{"compound": "diffusion of C along the fcc Rh Σ5 (310)[001] symmetric tilt GB", "method": "DFT-r2SCAN", "remark": "this method missed its lab check", "segregation energy, E_seg, with respect to the most stable bulk site in Rh (negative for attraction) [eV]": -0.86}